Calculated properties

Calculations on the aqueous conversion of [LaF6(H2O)]³⁻ (capped trigonal prismatic, singlet) to [LaF6]³⁻ (octahedral, singlet) (balanced with H2O(l)) with ωB97M-V/SMD//B3LYP-D4 with 12 explicit outer waters and a learned potential's vibrations (remark: not checked against measurements; unsure by about 10 kJ/mol) yield a standard Gibbs energy difference (products − reactants) at 25 °C of 3.0 kJ/mol.

Calculations on the aqueous conversion of [AsO2(H3SiO4)(OH)]⁻ (tetrahedral, singlet, ligand bound by 1 O, protonated at O ×3) to [As(H3SiO4)(OH)5]⁻ (octahedral, singlet, ligand bound by 1 O, protonated at O ×3) (balanced by liquid water; ligand, in any protonation state: silicate) with ωB97M-V/SMD//B3LYP-D4 with no outer waters (remark: not checked against measurements) yield a standard Gibbs energy difference (products − reactants) at 25 °C of 35.6 kJ/mol.

With r²SCAN-D4/SMD//B3LYP-D4 with no outer waters, we obtain for the aqueous conversion of [As(HPO4)(OH)4]⁻ (trigonal bipyramidal, singlet, ligand bound by 1 phosphoryl O, protonated at phosphoryl O) to [AsO(HPO4)(OH)2]⁻ (tetrahedral, singlet, ligand bound by 1 phosphoryl O, protonated at phosphoryl O) (balanced by liquid water; ligand, in any protonation state: phosphate) (remark: not checked against measurements) a standard Gibbs energy difference (products − reactants) at 25 °C of 1.3 kJ/mol.

Calculations on the aqueous conversion of [Co(CH3S)(H2O)5]⁺ (octahedral, quartet, ligand bound by 1 thiol S) to [Co(CH3S)(H2O)3]⁺ (tetrahedral, quartet, ligand bound by 1 thiol S) (balanced by liquid water; ligand, in any protonation state: methanethiolate) with PBE0-D3(BJ)/SMD//B3LYP-D4 with no outer waters (remark: not checked against measurements) yield a standard Gibbs energy difference (products − reactants) at 25 °C of 0.8 kJ/mol.

With ωB97M-V/SMD//B3LYP-D4 with no outer waters, we obtain for the aqueous conversion of [MoO2(H3SiO4)(OH)(H2O)2] (distorted octahedral, singlet, ligand bound by 1 O, protonated at O ×3) to [MoO2(H3SiO4)(OH)] (tetrahedral, singlet, ligand bound by 1 O, protonated at O ×3) (balanced by liquid water; ligand, in any protonation state: silicate) (remark: not checked against measurements) a standard Gibbs energy difference (products − reactants) at 25 °C of -11.3 kJ/mol.

With PBE0-D3(BJ)/SMD//B3LYP-D4 with no outer waters, we obtain for the aqueous conversion of [Bi(OH)3] (trigonal pyramidal, singlet) to [Bi(OH)3(H2O)] (seesaw, singlet) (balanced with H2O(l)) (remark: not checked against measurements) a standard Gibbs energy difference (products − reactants) at 25 °C of 9.4 kJ/mol.

With r²SCAN-D4/SMD//B3LYP-D4 with no outer waters, we obtain for the aqueous conversion of [RuF4(OH)(H2O)]²⁻ (octahedral, doublet) to [RuF4(OH)]²⁻ (square pyramidal, quartet) (balanced with H2O(l)) (remark: not checked against measurements) a standard Gibbs energy difference (products − reactants) at 25 °C of 30.1 kJ/mol.

With LC-ωPBE-D3(BJ)/SMD//B3LYP-D4 with no outer waters, we obtain for the aqueous conversion of [Fe(NO3)2(H2O)4]⁺ (octahedral, sextet, ligand bound by 2 O) to [Fe(NO3)2(H2O)3]⁺ (pentagonal bipyramidal, sextet, ligand bound by 4 O) (balanced by liquid water; ligand, in any protonation state: nitrate) (remark: not checked against measurements) a standard Gibbs energy difference (products − reactants) at 25 °C of -22.0 kJ/mol.

With r²SCAN-D4/SMD//B3LYP-D4 with no outer waters, we obtain for the aqueous conversion of [VOF2(OH)(H2O)2] (distorted octahedral, singlet) to [VOF2(OH)(H2O)] (square pyramidal, singlet) (balanced with H2O(l)) (remark: not checked against measurements) a standard Gibbs energy difference (products − reactants) at 25 °C of 4.0 kJ/mol.

Calculations on the aqueous conversion of [Si(C3H2O4)2(OH)(H2O)]⁻ (octahedral, singlet, ligand bound by 4 carboxyl O) to [Si(C3H2O4)(C3H3O4)(OH)2]⁻ (trigonal bipyramidal, singlet, ligand bound by 3 carboxyl O, protonated at carboxyl O) (balanced by liquid water; ligand, in any protonation state: malonate) with PBE0-D3(BJ)/SMD//B3LYP-D4 with no outer waters (remark: not checked against measurements) yield a standard Gibbs energy difference (products − reactants) at 25 °C of -18.1 kJ/mol.

Calculations on the aqueous conversion of [Cu(NO2)(H2O)5]⁺ (octahedral, doublet, ligand bound by 1 N) to [Cu(NO2)(H2O)3]⁺ (square planar, doublet, ligand bound by 1 N) (balanced by liquid water; ligand, in any protonation state: nitrite) with PBE0-D3(BJ)/SMD//B3LYP-D4 with no outer waters (remark: not checked against measurements) yield a standard Gibbs energy difference (products − reactants) at 25 °C of 9.8 kJ/mol.

Calculations on the reaction [AlCl(OH)(H2O)4]⁺ (octahedral, singlet) → [AlCl(OH)(H2O)3]⁺ (trigonal bipyramidal, singlet) in water (balanced with H2O(l)) with ωB97M-V/SMD//B3LYP-D4 with no outer waters (remark: not checked against measurements) yield a standard Gibbs energy difference (products − reactants) at 25 °C of 12.4 kJ/mol.

Calculations on the aqueous conversion of [Fe(C4H4O5)(H2O)4]⁺ (octahedral, sextet, ligand bound by 1 alcohol O and 1 carboxyl O, protonated at carboxyl O) to [Fe(C4H5O5)(OH)(H2O)3]⁺ (octahedral, sextet, ligand bound by 1 alcohol OH and 1 carboxyl O, protonated at carboxyl O and coordinated alcohol O) (balanced by liquid water; ligand, in any protonation state: L-malate) with PBE0-D3(BJ)/SMD//B3LYP-D4 with no outer waters (remark: not checked against measurements) yield a standard Gibbs energy difference (products − reactants) at 25 °C of 16.8 kJ/mol.

With ωB97M-V/SMD//B3LYP-D4 with no outer waters, we obtain for the aqueous conversion of [Bi(NH3)(H2O)7]³⁺ (dodecahedral, singlet) to [Bi(NH3)(H2O)5]³⁺ (pentagonal pyramidal, singlet) (balanced with H2O(l)) (remark: not checked against measurements) a standard Gibbs energy difference (products − reactants) at 25 °C of 12.0 kJ/mol.

With ωB97M-V/SMD//B3LYP-D4 with 12 explicit outer waters and a learned potential's vibrations, we obtain for the aqueous conversion of [Hf(HO2)2(O2)(OH)2]²⁻ (pentagonal bipyramidal, singlet, ligand bound by 4 O and 1 OH, protonated at O and coordinated O) to [Hf(HO2)3(OH)3]²⁻ (pentagonal bipyramidal, singlet, ligand bound by 3 O and 1 OH, protonated at O ×2 and coordinated O) (balanced by liquid water; ligand, in any protonation state: peroxide) (remark: not checked against measurements; unsure by about 10 kJ/mol) a standard Gibbs energy difference (products − reactants) at 25 °C of 8.0 kJ/mol.

With ωB97M-V/SMD//B3LYP-D4 with no outer waters, we obtain for the aqueous conversion of [CoCl(OH)(H2O)4]⁺ (octahedral, singlet) to [CoCl(OH)(H2O)3]⁺ (trigonal bipyramidal, quintet) (balanced with H2O(l)) (remark: not checked against measurements; a closed shell was kept, though an open one is lower; a species may have a lower form) a standard Gibbs energy difference (products − reactants) at 25 °C of 14.9 kJ/mol.

With r²SCAN-D4/SMD//B3LYP-D4 with no outer waters, we obtain for the aqueous conversion of [YF3(OH)(H2O)2]⁻ (distorted octahedral, singlet) to [YF3(OH)(H2O)3]⁻ (capped trigonal prismatic, singlet) (balanced with H2O(l)) (remark: not checked against measurements) a standard Gibbs energy difference (products − reactants) at 25 °C of 16.3 kJ/mol.

Calculations on the aqueous conversion of [Ru(C3H3O4)(H2O)4]²⁺ (octahedral, doublet, ligand bound by 2 carboxyl O, protonated at carboxyl O) to [Ru(C3H3O4)(H2O)5]²⁺ (octahedral, doublet, ligand bound by 1 carboxyl O, protonated at carboxyl O) (balanced by liquid water; ligand, in any protonation state: malonate) with ωB97M-V/SMD//B3LYP-D4 with 12 explicit outer waters and a learned potential's vibrations (remark: not checked against measurements; unsure by about 10 kJ/mol) yield a standard Gibbs energy difference (products − reactants) at 25 °C of 2.0 kJ/mol.

With PBE0-D3(BJ)/SMD//B3LYP-D4 with no outer waters, we obtain for the aqueous conversion of [Ni(C2O4)2(H2O)2]²⁻ (octahedral, triplet, ligand bound by 4 carboxyl O) to [Ni(C2O4)2(H2O)]²⁻ (square pyramidal, triplet, ligand bound by 4 carboxyl O) (balanced by liquid water; ligand, in any protonation state: oxalate) (remark: not checked against measurements) a standard Gibbs energy difference (products − reactants) at 25 °C of 11.8 kJ/mol.

Calculations on the aqueous conversion of [NbO(OH)4(H2O)]⁻ (distorted octahedral, singlet) to [NbO2(OH)2]⁻ (tetrahedral, singlet) (balanced by liquid water) with r²SCAN-D4/SMD//B3LYP-D4 with no outer waters (remark: not checked against measurements) yield a standard Gibbs energy difference (products − reactants) at 25 °C of 5.9 kJ/mol.

Calculations on the aqueous conversion of [Sc(C3H2O4)(H2O)4]⁺ (octahedral, singlet, ligand bound by 2 carboxyl O) to [Sc(C3H2O4)(H2O)5]⁺ (capped trigonal prismatic, singlet, ligand bound by 2 carboxyl O) (balanced by liquid water; ligand, in any protonation state: malonate) with ωB97M-V/SMD//B3LYP-D4 with no outer waters (remark: not checked against measurements) yield a standard Gibbs energy difference (products − reactants) at 25 °C of 6.6 kJ/mol.

With ωB97M-V/SMD//B3LYP-D4 with 12 explicit outer waters and a learned potential's vibrations, we obtain for the aqueous conversion of [TiO(H3PO4)(H2O)4]²⁺ (octahedral, singlet, ligand bound by 1 phosphoryl O, protonated at phosphoryl O ×3) to [TiO(H3PO4)(H2O)5]²⁺ (pentagonal bipyramidal, singlet, ligand bound by 1 phosphoryl O, protonated at phosphoryl O ×3) (balanced by liquid water; ligand, in any protonation state: phosphate) (remark: not checked against measurements; unsure by about 10 kJ/mol) a standard Gibbs energy difference (products − reactants) at 25 °C of 42.0 kJ/mol.

Calculations on the aqueous conversion of [Pb(C2H7NO)(H2O)4]²⁺ (distorted pentagonal pyramidal, singlet, ligand bound by 1 alcohol OH and 1 amine N, protonated at coordinated alcohol O) to [Pb(C2H7NO)(H2O)2]²⁺ (seesaw, singlet, ligand bound by 1 alcohol OH and 1 amine N, protonated at coordinated alcohol O) (balanced by liquid water; ligand, in any protonation state: ethanolamine) with LC-ωPBE-D3(BJ)/SMD//B3LYP-D4 with no outer waters (remark: not checked against measurements) yield a standard Gibbs energy difference (products − reactants) at 25 °C of -13.9 kJ/mol.

Calculations on the aqueous conversion of [WO2(C4H4O6)(OH)]⁻ (octahedral, singlet, ligand bound by 1 alcohol O and 2 carboxyl O, protonated at alcohol O and carboxyl O) to [WO2(C4H4O6)(OH)]⁻ (trigonal bipyramidal, singlet, ligand bound by 1 alcohol O and 1 carboxyl O, protonated at alcohol O and carboxyl O) (ligand, in any protonation state: L-tartrate) with ωB97M-V/SMD//B3LYP-D4 with 12 explicit outer waters and a learned potential's vibrations (remark: not checked against measurements; unsure by about 10 kJ/mol) yield a standard Gibbs energy difference (products − reactants) at 25 °C of 2.0 kJ/mol.

With ωB97M-V/SMD//B3LYP-D4 with no outer waters, we obtain for the aqueous conversion of [Zn(C2H8N2)2(H2O)2]²⁺ (octahedral, singlet, ligand bound by 4 amine N) to [Zn(C2H8N2)2(H2O)]²⁺ (trigonal bipyramidal, singlet, ligand bound by 4 amine N) (balanced by liquid water; ligand, in any protonation state: ethylenediamine) (remark: not checked against measurements) a standard Gibbs energy difference (products − reactants) at 25 °C of -2.9 kJ/mol.

With LC-ωPBE-D3(BJ)/SMD//B3LYP-D4 with no outer waters, we obtain for the aqueous conversion of [MoO2(C6H5O3)(OH)(H2O)] (distorted octahedral, singlet, ligand bound by 1 carbonyl O and 1 phenolic O) to [MoO2(C6H5O3)(OH)] (trigonal bipyramidal, singlet, ligand bound by 1 carbonyl O and 1 phenolic O) (balanced by liquid water; ligand, in any protonation state: maltolate) (remark: not checked against measurements) a standard Gibbs energy difference (products − reactants) at 25 °C of 0.4 kJ/mol.

With PBE0-D3(BJ)/SMD//B3LYP-D4 with no outer waters, we obtain for the aqueous conversion of [In(C2H3O2)(OH)(H2O)4]⁺ (octahedral, singlet, ligand bound by 1 carboxyl O) to [In(C2H3O2)(OH)(H2O)3]⁺ (octahedral, singlet, ligand bound by 2 carboxyl O) (balanced by liquid water; ligand, in any protonation state: acetate) (remark: not checked against measurements) a standard Gibbs energy difference (products − reactants) at 25 °C of -2.5 kJ/mol.

With LC-ωPBE-D3(BJ)/SMD//B3LYP-D4 with no outer waters, we obtain for the aqueous conversion of [Ba(C2H4O7P2)(H2O)6]²⁻ (distorted capped square antiprismatic, singlet, ligand bound by 3 phosphoryl O, protonated at alcohol O) to [Ba(C2H4O7P2)(H2O)5]²⁻ (dodecahedral, singlet, ligand bound by 3 phosphoryl O, protonated at alcohol O) (balanced by liquid water; ligand, in any protonation state: 1-hydroxyethane-1,1-diphosphonate) (remark: not checked against measurements) a standard Gibbs energy difference (products − reactants) at 25 °C of 9.9 kJ/mol.

Calculations on the aqueous conversion of [MnCl(OH)(H2O)4] (octahedral, sextet) to [MnCl(OH)(H2O)3] (trigonal bipyramidal, sextet) (balanced by liquid water) with LC-ωPBE-D3(BJ)/SMD//B3LYP-D4 with no outer waters (remark: not checked against measurements; a structure keeps a stray imaginary mode) yield a standard Gibbs energy difference (products − reactants) at 25 °C of -20.7 kJ/mol.

Calculations on the aqueous conversion of [Co(C4H4O6)(H2O)3] (octahedral, quartet, ligand bound by 1 alcohol OH and 2 carboxyl O, protonated at alcohol O and coordinated alcohol O) to [Co(C4H4O6)(H2O)4] (octahedral, quartet, ligand bound by 2 carboxyl O, protonated at alcohol O ×2) (balanced by liquid water; ligand, in any protonation state: L-tartrate) with ωB97M-V/SMD//B3LYP-D4 with no outer waters (remark: not checked against measurements) yield a standard Gibbs energy difference (products − reactants) at 25 °C of 7.3 kJ/mol.

Calculations on the aqueous conversion of [Zr(C2O4)2(H2O)4] (square antiprismatic, singlet, ligand bound by 4 carboxyl O) to [Zr(C2O4)2(H2O)3] (capped octahedral, singlet, ligand bound by 4 carboxyl O) (balanced by liquid water; ligand, in any protonation state: oxalate) with r²SCAN-D4/SMD//B3LYP-D4 with no outer waters (remark: not checked against measurements) yield a standard Gibbs energy difference (products − reactants) at 25 °C of 11.1 kJ/mol.

With r²SCAN-D4/SMD//B3LYP-D4 with no outer waters, we obtain for the aqueous conversion of [Ni(C2O4)(H2O)4] (octahedral, triplet, ligand bound by 2 carboxyl O) to [Ni(C2O4)(H2O)3] (square pyramidal, triplet, ligand bound by 2 carboxyl O) (balanced by liquid water; ligand, in any protonation state: oxalate) (remark: not checked against measurements) a standard Gibbs energy difference (products − reactants) at 25 °C of 27.9 kJ/mol.